Simulation summary

Mo2FeB2 (P4/mbm) by r²SCAN (remark: doubtful: two programs disagree under PBEsol) -> optical constant k at λ = 589 nm 3.494, optical constant k at λ = 193 nm 2.546